CuPdSe2 (Pmna)
functional: r²SCAN+rVV10
crystal density: 6.48 g/cm^3
energy above the lowest-energy combination of other phases: 51 meV per atom
cohesive energy of the solid: 3.73 eV per atom
electronic density of states at the Fermi level N(EF): 0.29 per eV per atom

Ti4SiBi2 (I4/mcm)
functional: r²SCAN
crystal density: 7.75 g/cm^3
energy above the lowest-energy combination of other phases: -46 meV per atom
cohesive energy of the solid: 4.50 eV per atom
electronic density of states at the Fermi level N(EF): 0.94 per eV per atom

NpNiIr (Imma)
functional: r²SCAN
crystal density: 16.29 g/cm^3
energy above the lowest-energy combination of other phases: -22 meV per atom
cohesive energy of the solid: 5.96 eV per atom
electronic density of states at the Fermi level N(EF): 1.18 per eV per atom

KCu3Te2 (C2/m)
functional: r²SCAN+rVV10
crystal density: 5.89 g/cm^3
energy above the lowest-energy combination of other phases: 26 meV per atom
cohesive energy of the solid: 3.43 eV per atom

Ag24ReP23S24 (P1)
functional: r²SCANh
crystal density: 4.74 g/cm^3
energy above the lowest-energy combination of other phases: 98 meV per atom

CsLiTeO4 (I-4)
functional: r²SCAN
crystal density: 3.84 g/cm^3
energy above the lowest-energy combination of other phases: 45 meV per atom
cohesive energy of the solid: 3.83 eV per atom

NdCo2B2 (I4/mmm)
functional: r²SCAN
crystal density: 7.45 g/cm^3
energy above the lowest-energy combination of other phases: -60 meV per atom
electronic density of states at the Fermi level N(EF): 0.36 per eV per atom

Li4YAs2 (R-3m)
functional: r²SCAN
crystal density: 3.73 g/cm^3
energy above the lowest-energy combination of other phases: 34 meV per atom
cohesive energy of the solid: 3.27 eV per atom
electronic density of states at the Fermi level N(EF): 0.24 per eV per atom

AgZn2GaSe4 (I-42m)
functional: r²SCAN+rVV10
crystal density: 5.53 g/cm^3
energy above the lowest-energy combination of other phases: 9 meV per atom
cohesive energy of the solid: 3.21 eV per atom

SrPbGeO4 (P2_12_12_1)
functional: r²SCAN
crystal density: 6.54 g/cm^3
energy above the lowest-energy combination of other phases: -17 meV per atom
cohesive energy of the solid: 5.01 eV per atom

Er4CuS3 (Cmmm)
functional: r²SCAN
crystal density: 8.30 g/cm^3
energy above the lowest-energy combination of other phases: 37 meV per atom
electronic density of states at the Fermi level N(EF): 0.57 per eV per atom

Sn3TeSe2 (P-3m1)
functional: vdW-DF3-opt2
crystal density: 6.18 g/cm^3
energy above the lowest-energy combination of other phases: 6 meV per atom
electronic density of states at the Fermi level N(EF): 0.01 per eV per atom